gaseous Ru(CH2)Cp(CO)2; ωB97X-D3(BJ); μ_tot: 3.18 D
gaseous MoCp(allyl)(CO)2; PBE0-D3(BJ); molecular dipole: 4.24 D; HOMO energy level: -5.75 eV; calculated energy difference between the LUMO and the HOMO: 4.95 eV; zero-point energy (ZPE): 456.1 kJ/mol; standard absolute molar entropy, 298 K: 458 J/(mol K); strongest infrared absorption peak, harmonic wavenumber: 2060 cm^-1